DFT results

Crystal, Symmetry, experimental value, Functional, Result
chalcopyrite beryllium silicon nitride, "I-42d, No. 122", "BeSiN2 (wurtzite, P63mc): density = 3.12 g/cm³ (pycnometric)", HSE, computed minimum direct energy gap 4.88 eV; crystal density 3.27 g cm⁻³
Cs2WOF6, "Cc, No. 9", -, HSE, computed minimum direct energy gap 6.83 eV; computed E_g (with SOC) 6.74 eV; crystal density 4.64 g cm⁻³; ΔE vs. competing phases -31 meV per atom
PbAuF5, "C2/c, No. 15", -, HSE, computed minimum direct energy gap 2.72 eV
Mg4P6N12S, "I-43m, No. 217", -, HSE, computed minimum direct energy gap 6.47 eV
TlLaSe2, "Fd-3m, No. 227", -, HSE, computed minimum direct energy gap 2.46 eV
zinc-blende ZnS, "F-43m, No. 216", "band gap = 3.54 eV (zincblende, 300 K, direct)", HSE, computed minimum direct energy gap 3.37 eV
ScHf2Ir2PdBiSb2, "Imm2, No. 44", -, r²SCAN, computed minimum direct energy gap 1.00 eV
B2AsP, I-42d, -, HSE, computed minimum direct energy gap 2.05 eV
γ-iron oxyhydroxide, "Cmc2_1, No. 36", -, HSE, computed minimum direct energy gap 3.55 eV
mercury sulfide, "C2/c, No. 15", "HgS (cinnabar (alpha), P3121): band gap = 2.1 eV (direct)", HSE, computed minimum direct energy gap 2.61 eV
K2MgH4, I4/mmm, -, HSE, computed minimum direct energy gap 4.92 eV; crystal density 1.61 g cm⁻³; ΔE vs. competing phases -6 meV per atom
Pt2TiO6, P2/m, -, HSE, computed minimum direct energy gap 3.06 eV; crystal density 6.03 g cm⁻³; ΔE vs. competing phases 59 meV per atom